Computed values

Calculations on Mg₂AsCl (#160) ((0001)-plane biaxial strain: +3%, cell clamped out of plane) with LAK yield an energy relative to the unstrained structure of 15.28 meV per atom and an average in-plane stress (tensile positive) of 2.897 GPa.
With PET-OMAD-S (machine-learned potential), we obtain for AlCNi₃ (#221) (uniaxial strain ε = +1.5% along [110]) an energy relative to the unstrained structure of 1.200 meV per atom and a uniaxial tensile stress (negative in compression) of 2.497 GPa.
With MACE-MPA-0 (machine-learned potential), we obtain for Co3Ni2Si10 (C2/m) (-2.4% biaxial strain in the (001) plane) an energy relative to the unstrained structure of 11.95 meV per atom and an average in-plane stress (tensile positive) of -6.193 GPa.
With Vashishta (force field), we obtain for InP (biaxial ε∥ = +1%, (001) plane) an energy relative to the unstrained structure of 1.471 meV per atom and an average in-plane stress (tensile positive) of 0.924 GPa.